Simulation summary

Q: What does SevenNet-l3i5 (machine-learned potential) give for monoclinic Sn6Ge7Si3 (Pm)?
A: The formation energy from the elements is 0.07 eV per atom.

Q: What does HSE06 give for hexagonal ZnPbSn4N2 (zinc lead tin nitride) (P-6m2) (remark: doubtful: it includes the strain energy of another functional's geometry)?
A: The formation energy from the elements is 0.45 eV per atom.

Task: estimate the HSE06 result for CsZn4N2As (P4/mmm) (remark: doubtful: it includes the strain energy of another functional's geometry).
Answer: formation energy from the elements 0.06 eV per atom

Task: estimate the OFR2 result for tetragonal Li8Si (lithium silicide) (I4/mmm).
Answer: formation energy from the elements -0.09 eV per atom